Simulation summary

Cs₂Sr₂PBi [P4mm]; mBJ; conduction-band effective mass: 0.28 m₀